Simulation summary

Within r²SCAN, orthorhombic Sc3Ni4Si4 (space group Immm) is found to have a formation energy of -0.86 eV/atom.

triclinic Cu7TiV8O32 (space group P1) was studied in r2SCAN+U+rVV10, where its formation energy equals -1.69 eV/atom.